Pd$_6$Te$_5$Se in R32, no. 155 | DFT (PBE) (remark: doubtful: it includes the strain energy of another functional's geometry) | PdSe–PdTe mixing energy (P63/mmc endmembers as reference) 9.636 meV/atom